First-principles data

Ru6NiAl7 (space group R-3), Ge substituting for Al (next to 1 Ni and 7 Ru), 1 in 14 by r²SCAN+SOC → density of states within about 0.4 eV of the Fermi energy 0.592 states/eV per atom